Computed values

Calculations on an O atom (bonded to 3 In and 1 Zn; 2.73 Å from the defect) at an O vacancy holding one H (charge -1; as H on metal; the missing O was bonded to 3 In; nearest metals In at 1.9 Å, In at 2.0 Å, In at 2.7 Å, Zn at 3.0 Å and Zn at 3.1 Å) in amorphous In-Zn oxide (In:Zn = 2:1) with HSE06 on r2SCAN geometries (remark: such values missed their lab check; a learned potential made the glass; it may ionize in a larger cell; metals trap two of the electrons, and in HSE06 such forms are almost never as stable as charge +1) yield an electric quadrupole coupling constant C_Q of the O-17 nucleus of 4.72 MHz. Calculations on an O atom (bonded to 2 Ga and 2 Zn; to 2 Ga and 1 Zn without the defect; 2.37 Å from the defect) at an O vacancy (charge +2; the missing O was bonded to 2 Ga and 1 Zn; nearest metals Zn at 1.6 Å, Ga at 2.2 Å, Ga at 2.6 Å, Zn at 3.2 Å and Ga at 3.3 Å) in amorphous Ga-Zn-O with Ga:Zn = 1:1 with r2SCAN (remark: such values missed their lab check; a learned potential made the glass; includes a lasting rearrangement of the glass) yield an electric quadrupole coupling constant C_Q of the O-17 nucleus of 3.49 MHz and a quadrupolar asymmetry parameter η_Q of 0.73.